Computed values

[r2SCAN meta-GGA] Pb7S3Se3Te [R3m], -1% biaxial strain in the (0001) plane: strain normal to the (0001) plane = 1.056 %
[HSE06 hybrid DFT] PtIrBaO6 [P312], biaxial ε_∥ = +0.5%, (0001) plane: strain normal to the (0001) plane = -0.583 %